DFT results

r²SCAN predicts that the strontium indium tin hydride SrInSnH (No. 156) has a directionally averaged hole effective mass (harmonic mean) of 0.093 m0.

PET-OMAD-S (machine-learned potential) predicts that the Ir-In-Pb compound Ir$_4$In$_3$Pb$_3$ (No. 13) (superlattice with a 2 + 2 repeat) has a VRH shear modulus G of 34.83 GPa, a Young's modulus (Voigt–Reuss–Hill average) of 95.51 GPa, a Poisson's ratio (Hill) of 0.371, a v$_L$ (polycrystal) of 3.475 km/s, a polycrystalline shear wave velocity of 1.573 km/s and a Debye temperature from elastic wave velocities of 193.0 K.